Calculated properties

ytterbium aluminum silicide (Yb2AlSi2) [P4/mbm, #127] | DFT (r2SCAN) | total magnetic moment per atom: 0.0 μ_B/atom
Gd-Sc-Al compound GdScAl6 [Fm-3m, #225] | DFT (r2SCAN) | total magnetic moment per atom: 0.0 μ_B/atom
titanium chromium hydride (TiCr2H4) [I4/mmm, #139] | DFT (r2SCAN) | total magnetic moment per atom: 0.0 μ_B/atom
europium palladium antimonide (EuPdSb) [Pnma, #62] | DFT (PBE) | total magnetic moment per atom: 0.0 μ_B/atom